DFT results

formula, space group, method, remark, result
In2AlP3, #119, Boltzmann equation in the hybrid HSE06, -, "relative coherence contribution to the lattice thermal conductivity at room temperature (BTE, HSE06) 0.25 %; κ_L,max/κ_L,min at room temperature (HSE06, BTE) 1.42; lowest directional lattice thermal conductivity at room temperature from the Boltzmann transport equation with HSE06 28.60 W m⁻¹ K⁻¹; HSE06-BTE average phonon linewidth normalized by frequency at room temperature 0.46 %; average lattice thermal conductivity at room temperature (HSE06) 36.5 W m⁻¹ K⁻¹"
Ca2LaSnN, #123, Boltzmann equation in the hybrid HSE06, -, "relative coherence contribution to the lattice thermal conductivity at room temperature (BTE, HSE06) 7.76 %; HSE06-BTE average phonon linewidth normalized by frequency at room temperature 5.95 %"
ZnGaAsS, R3m, Boltzmann equation in the hybrid HSE06, -, "relative coherence contribution to the lattice thermal conductivity at room temperature (BTE, HSE06) 0.52 %; κ_L,max/κ_L,min at room temperature (HSE06, BTE) 1.02; lowest directional lattice thermal conductivity at room temperature from the Boltzmann transport equation with HSE06 19.70 W m⁻¹ K⁻¹; HSE06-BTE average phonon linewidth normalized by frequency at room temperature 1.41 %; average lattice thermal conductivity at room temperature (HSE06) 20.01 W m⁻¹ K⁻¹"
CaMnSi, #129, Boltzmann equation in the hybrid HSE06, -, "relative coherence contribution to the lattice thermal conductivity at room temperature (BTE, HSE06) 1.42 %; average frequency-normalised phonon broadening at room temperature at the HSE06 level 1.0 %"
CaPbTi2O6, #38, Boltzmann equation in the hybrid HSE06, -, "relative coherence contribution to the lattice thermal conductivity at room temperature (BTE, HSE06) 13.78 %; κ_L,max/κ_L,min at room temperature (HSE06, BTE) 1.84; lowest directional lattice thermal conductivity at room temperature from the Boltzmann transport equation with HSE06 2.68 W m⁻¹ K⁻¹; HSE06-BTE average phonon linewidth normalized by frequency at room temperature 3.12 %; average lattice thermal conductivity at room temperature (HSE06) 3.94 W m⁻¹ K⁻¹"
ordered In0.5Ga0.5F3, #148, Boltzmann equation in the hybrid HSE06, relaxed again to a volume 9% larger than its try's, "relative coherence contribution to the lattice thermal conductivity at room temperature (BTE, HSE06) 9.03 %; κ_L,max/κ_L,min at room temperature (HSE06, BTE) 1.37; lowest directional lattice thermal conductivity at room temperature from the Boltzmann transport equation with HSE06 3.56 W m⁻¹ K⁻¹; average frequency-normalised phonon broadening at room temperature at the HSE06 level 3.5 %; average lattice thermal conductivity at room temperature (HSE06) 4 W m⁻¹ K⁻¹"
MgVO3, #63, Boltzmann equation in the hybrid HSE06, -, "relative coherence contribution to the lattice thermal conductivity at room temperature (BTE, HSE06) 2.10 %; HSE06-BTE average phonon linewidth normalized by frequency at room temperature 1.52 %"
M-LiTa3O8, -, Boltzmann equation in the hybrid HSE06, -, "relative coherence contribution to the lattice thermal conductivity at room temperature (BTE, HSE06) 19.56 %; κ_L,max/κ_L,min at room temperature (HSE06, BTE) 1.36; lowest directional lattice thermal conductivity at room temperature from the Boltzmann transport equation with HSE06 2.52 W m⁻¹ K⁻¹; HSE06-BTE average phonon linewidth normalized by frequency at room temperature 4.15 %; average lattice thermal conductivity at room temperature (HSE06) 2.82 W m⁻¹ K⁻¹"
K2NiF4-type Ca2SiO4, #139, Boltzmann equation in the hybrid HSE06, -, "relative coherence contribution to the lattice thermal conductivity at room temperature (BTE, HSE06) 3.07 %; κ_L,max/κ_L,min at room temperature (HSE06, BTE) 1.37; smallest eigenvalue of the HSE06 κ_l tensor at room temperature 12.3 W m⁻¹ K⁻¹; HSE06-BTE average phonon linewidth normalized by frequency at room temperature 1.68 %; average lattice thermal conductivity at room temperature from the Boltzmann transport equation (HSE06) 15.33 W m⁻¹ K⁻¹"
CuGa2AsTe2, #119, Boltzmann equation in the hybrid HSE06, -, "relative coherence contribution to the lattice thermal conductivity at room temperature (BTE, HSE06) 0.54 %; κ_L,max/κ_L,min at room temperature (HSE06, BTE) 1.83; smallest eigenvalue of the HSE06 κ_l tensor at room temperature 7.55 W m⁻¹ K⁻¹; HSE06-BTE average phonon linewidth normalized by frequency at room temperature 0.76 %; average lattice thermal conductivity at room temperature from the Boltzmann transport equation (HSE06) 11.70 W m⁻¹ K⁻¹"
Ba4ZrO6, #167, Boltzmann equation in the hybrid HSE06, -, "relative coherence contribution to the lattice thermal conductivity at room temperature (BTE, HSE06) 23.02 %; κ_L,max/κ_L,min at room temperature (HSE06, BTE) 1.60; smallest eigenvalue of the HSE06 κ_l tensor at room temperature 1.49 W m⁻¹ K⁻¹; HSE06-BTE average phonon linewidth normalized by frequency at room temperature 3.72 %; average lattice thermal conductivity at room temperature from the Boltzmann transport equation (HSE06) 1.79 W m⁻¹ K⁻¹"
Ca2Si5N8, #9, Boltzmann equation in the hybrid HSE06, -, "relative coherence contribution to the lattice thermal conductivity at room temperature (BTE, HSE06) 11.61 %; κ_L,max/κ_L,min at room temperature (HSE06, BTE) 1.63; lowest directional lattice thermal conductivity at room temperature from the Boltzmann transport equation with HSE06 4.40 W m⁻¹ K⁻¹; HSE06-BTE average phonon linewidth normalized by frequency at room temperature 1.32 %; average lattice thermal conductivity at room temperature (HSE06) 6.05 W m⁻¹ K⁻¹"